Computed values

Task: estimate the r²SCAN result for monoclinic GaBAl<sub>2</sub>As<sub>2</sub>Sb<sub>2</sub> (space group Cm).
Answer: harmonic mean of the directional hole effective masses 0.150 mₑ

Q: What does GLLB-SC give for rhombohedral SnZrGeSi<sub>3</sub>N<sub>8</sub> (space group R3m)?
A: The harmonic mean of the directional hole effective masses is 0.522 mₑ.

Q: What does r²SCAN+D3(BJ) give for a sheet of tetradymite-type Bi2Te2Se (space group R-3m) (1 layer)?
A: The harmonic mean of the directional hole effective masses is 0.340 mₑ.

Task: estimate the PBE result for orthorhombic ordered W<sub>0.5</sub>Mo<sub>0.5</sub>O<sub>3</sub> (space group Pmn2<sub>1</sub>).
Answer: harmonic mean of the directional hole effective masses 1.770 mₑ

Q: What does PBEsol give for tetragonal SrLi<sub>4</sub>N<sub>2</sub> (space group I4<sub>1</sub>/amd)?
A: The harmonic mean of the directional hole effective masses is 4.308 mₑ.

Q: What does r²SCAN give for trigonal Al<sub>3</sub>In<sub>2</sub>ScN<sub>6</sub> (space group P3m1)?
A: The harmonic mean of the directional hole effective masses is 0.556 mₑ.

Task: estimate the r²SCAN+D3(BJ) result for trigonal Al<sub>3</sub>Ga<sub>3</sub>As<sub>3</sub>Sb<sub>2</sub>P (space group P31m).
Answer: harmonic mean of the directional hole effective masses 0.220 mₑ and mixing energy relative to GaAlAsSb and GaAlAsP in the P3m1 structure -5.684 meV/atom

Q: What does PBE give for monoclinic Al<sub>2</sub>Ga<sub>4</sub>InYN<sub>8</sub> (space group Pm)?
A: The harmonic mean of the directional hole effective masses is 0.866 mₑ.

Q: What does optB88-vdW give for monoclinic Bi<sub>3</sub>SbS<sub>2</sub>TeSe<sub>3</sub> (space group Cm) (remark: doubtful: the gap is so narrow that the bands may be inverted)?
A: The harmonic mean of the directional hole effective masses is 0.295 mₑ.

Q: What does WC give for CdAl2S4 (space group C2) (remark: doubtful)?
A: The harmonic mean of the directional hole effective masses is 1.794 mₑ.

Q: What does PBEsol give for YAl2Sc4N7 (space group C2/m)?
A: The harmonic mean of the directional hole effective masses is 0.383 mₑ.

Task: estimate the LDA (VWN) result for an atomically thin sheet of r-BN (3 monolayers).
Answer: harmonic mean of the directional hole effective masses 1.109 mₑ

Q: What does PBEsol+D3(BJ) give for an atomically thin sheet of rhombohedral InTe (space group R3m) (2 monolayers)?
A: The harmonic mean of the directional hole effective masses is 1.070 mₑ.

Task: estimate the AM05 result for rhombohedral Sn<sub>3</sub>GeSi<sub>4</sub>C<sub>8</sub> (space group R3m).
Answer: harmonic mean of the directional hole effective masses 0.451 mₑ

Task: estimate the LDA (VWN) result for monoclinic YCl<sub>3</sub> (space group C2/m).
Answer: harmonic mean of the directional hole effective masses 1.376 mₑ

Q: What does LDA give for trigonal PtAsF (space group P3m1)?
A: The harmonic mean of the directional hole effective masses is 0.352 mₑ.

Task: estimate the LAK result for cubic ordered Sn<sub>0.75</sub>Si<sub>0.25</sub>C (space group P-43m).
Answer: harmonic mean of the directional hole effective masses 0.539 mₑ and mixing energy relative to SnC and SiC in the F-43m structure 88.37 meV/atom

Q: What does LDA give for MgSiAsP (space group I212121)?
A: The harmonic mean of the directional hole effective masses is 0.275 mₑ.

Q: What does r²SCAN give for trigonal GaAlI<sub>6</sub>O<sub>18</sub> (space group P3) (remark: doubtful)?
A: The harmonic mean of the directional hole effective masses is 4.571 mₑ.

Q: What does PBE give for monoclinic SnGeSeTe (space group Pm) (remark: doubtful: the gap is so narrow that the bands may be inverted)?
A: The harmonic mean of the directional hole effective masses is 0.218 mₑ.

Q: What does rev-vdW-DF2 give for an atomically thin sheet of orthorhombic PAsO<sub>4</sub> (space group Pnma) (1-layer) (remark: doubtful)?
A: The harmonic mean of the directional hole effective masses is 4.097 mₑ.

Task: estimate the PBEsol result for La4Hf3TiO14 (space group R-3m).
Answer: harmonic mean of the directional hole effective masses 0.695 mₑ and mixing energy relative to La<sub>2</sub>Hf<sub>2</sub>O<sub>7</sub> and La<sub>2</sub>Ti<sub>2</sub>O<sub>7</sub> in the Fd-3m structure 2.449 meV/atom

Task: estimate the PBE result for triclinic WSnLi<sub>8</sub>O<sub>8</sub> (space group P-1) (remark: doubtful).
Answer: harmonic mean of the directional hole effective masses 2.879 mₑ

Task: estimate the r²SCAN result for In2SiGeO7 (space group Imma).
Answer: harmonic mean of the directional hole effective masses 4.376 mₑ